Calculated properties

Calculations on Ca on Hf's site next to Ti on Hf's site in monoclinic HfO2 (P21/c) with HSE06 (remark: the host may rearrange around Ca_Hf–Ti_Hf(0); the host may rearrange around Ca_Hf(0)) yield a complex binding energy for neutral pair from neutral constituents (energy cost of separating the pair) of 0.45 eV.